crystal	space group	case	method	remark	result
Hf4Ir2Pd2Sn2SbAs	R3m	interstitial He	r²SCAN	-	binding energy of one added He atom -0.94 eV; volume that one added He atom takes up 2.3 Å³
C9Hf10	P-1, No. 2	He interstitial	r²SCAN	-	binding energy of one added He atom -2.74 eV; volume that one added He atom takes up 3.5 Å³; change of the cell's net moment with one He atom added 0.00 μB
Ca2MnN2	C2/m, No. 12	He interstitial	r²SCAN	-	binding energy of one added He atom -1.10 eV; volume that one added He atom takes up 5.5 Å³; change of the cell's net moment with one He atom added 0.00 μB
Al3Hf6Pd8Sn3	P-4m2, No. 115	He interstitial	r²SCAN	-	binding energy of one added He atom -1.12 eV; volume that one added He atom takes up 3.1 Å³; change of the cell's net moment with one He atom added 0.00 μB
HfNb3S6	P6_322, No. 182	He interstitial	r²SCAN	-	binding energy of one added He atom -0.65 eV; volume that one added He atom takes up 5.0 Å³; change of the cell's net moment with one He atom added 0.12 μB
N5Si4	C2/m, No. 12	He interstitial	r²SCAN	-	binding energy of one added He atom -0.22 eV; volume that one added He atom takes up 1.4 Å³; change of the cell's net moment with one He atom added 0.00 μB
Ca3Pt9Sc7	R3m, No. 160	He interstitial	r²SCAN	-	binding energy of one added He atom -0.86 eV; volume that one added He atom takes up 4.2 Å³; change of the cell's net moment with one He atom added 0.00 μB
Ga2KMo6N9	P-6, No. 174	He interstitial	r²SCAN	-	binding energy of one added He atom -0.12 eV; volume that one added He atom takes up 0.8 Å³; change of the cell's net moment with one He atom added 0.00 μB
Ag2Lu5Na3O10	R-3m, No. 166	He interstitial	r²SCAN	in a cell of 60 atoms	binding energy of one added He atom -0.89 eV; volume that one added He atom takes up 2.7 Å³
Sr2Zr5N8	Cm	interstitial He	r²SCAN	in a cell of 30 atoms	binding energy of one added He atom -0.26 eV; volume that one added He atom takes up 1.5 Å³
Hf4N8ScTi2	C2/m, No. 12	He interstitial	r²SCAN	in a cell of 15 atoms	binding energy of one added He atom -0.74 eV; volume that one added He atom takes up 1.5 Å³
Dy6Ni16Si7	Fm-3m, No. 225	He interstitial	r²SCAN	4f moments left out	binding energy of one added He atom -1.31 eV; volume that one added He atom takes up 4.3 Å³; change of the cell's net moment with one He atom added 0.00 μB